Ag-Au-Ni compound AgAuNi10 (#12) by DFT-PBEsol -> enthalpy of mixing ΔH_mix from the Cmmm end members AuNi5 and AgNi5 -2.350 meV atom⁻¹, ν_VRH 0.324, longitudinal sound speed in the polycrystalline material 5.454 km/s, polycrystalline shear wave velocity 2.783 km/s, Debye characteristic temperature from elastic data 411.7 K